First-principles data

harmonic transition-state theory on RPBE//rev-vdW-DF2 gives BCl<sub>2</sub>(ads) → BCl(ads) + Cl(ads) on the Mo(321) surface (remark: no saddle, as the path falls straight to the products; a reactant or product has no intact minimum) a log10 of the backward rate constant in site⁻¹ s⁻¹ at 300 °C and unit coverages of -5.6.

harmonic transition-state theory on rev-vdW-DF2 predicts that the elementary step TiNI<sub>2</sub>* + H* → TiNI* + HI* on N/Ti-terminated TiN(100) (remark: this method missed its lab check on barriers; a lower minimum than the products' lies just after the saddle; only an estimate, as no saddle converged) has a log10 of the backward rate constant in site⁻¹ s⁻¹ at 300 °C and unit coverages of 13.1.

harmonic transition-state theory on optB88-vdW//rev-vdW-DF2 gives the reaction Ru(dmbd)(CO)3* + O* → Ru(CO)3* + CH3C(CH2)C(CH2)(CH3)O* on Ru(0001) (dmbd: 2,3-dimethylbutadiene) (remark: the same calculation in rev-vdW-DF2 missed its lab check on barriers; only an estimate, as no saddle converged) a log10 of the backward rate constant in site⁻¹ s⁻¹ at 300 °C and unit coverages of 1.0.

harmonic transition-state theory on RPBE//rev-vdW-DF2 gives W(CO)<sub>6</sub>(ads) → W(CO)<sub>5</sub>(ads) + CO(ads) on W(110) (remark: the path may rise further; only an estimate, as no saddle converged) a log10 of the backward rate constant in site⁻¹ s⁻¹ at 300 °C and unit coverages of -28.9 and a log10 of the reactive sticking probability at 300 °C of -17.5.

harmonic transition-state theory on r2SCAN+rVV10//rev-vdW-DF2 gives SiH<sub>2</sub>Cl<sub>2</sub>(ads) → SiH<sub>2</sub>Cl(ads) + Cl(ads) on the Ir(111) surface (remark: the same calculation in rev-vdW-DF2 missed its lab check on barriers; it probably has a faster way to split; only an estimate, as no saddle converged; a reactant or product has no intact minimum) a log10 of the backward rate constant in site⁻¹ s⁻¹ at 300 °C and unit coverages of -1.8.

harmonic transition-state theory on RPBE//rev-vdW-DF2 predicts that the reaction Ti(N(CH3)2)3(Cp)* → Ti(N(CH3)2)3* + (Cp)* on Si-terminated C54-TiSi2(111) (remark: the surface itself rearranges; a much lower path may exist; DFT didn't follow the whole path) has a log10 of the backward rate constant in site⁻¹ s⁻¹ at 300 °C and unit coverages of 2.9.

harmonic transition-state theory on RPBE//rev-vdW-DF2 gives the surface step SiCl<sub>3</sub>CH<sub>3</sub>(ads) → SiCl<sub>2</sub>CH<sub>3</sub>(ads) + Cl(ads) on CsCl-structured RuSi(110) with mixed Ru/Si termination (remark: DFT didn't follow the whole path) a log10 of the backward rate constant in site⁻¹ s⁻¹ at 300 °C and unit coverages of -0.5 and a log10 of the reactive sticking probability at 300 °C of -17.3.

harmonic transition-state theory on r2SCAN+rVV10//rev-vdW-DF2 gives the reaction MoOCl4* + SiI3* → MoOCl3* + SiClI3* on Si-terminated tetragonal MoSi2(112) (remark: the same calculation in rev-vdW-DF2 missed its lab check on barriers; an adsorbate has partly split; the surface itself rearranges; a much lower path may exist) a log10 of the backward rate constant in site⁻¹ s⁻¹ at 300 °C and unit coverages of -12.3.